Computed values

When YCrO4 (I41/a) is calculated with LAK, the formation energy per atom is -2.84 eV atom⁻¹.
When the (10-1) surface of Hf2IrAl3 (P21/m) is calculated with r2SCAN, the vacuum work function is 3.95 eV.